First-principles data

Crystal; Case; Method; Remark; ΔE_rxn (species adsorbed separately) [eV]
the reaction dmpd* → CH3C(CH)CHC(CH2)CH3* + H* on Ru(10-15); dmpd: 2,4-dimethylpentadienyl; RPBE//rev-vdW-DF2; not checked against measurements; 0.62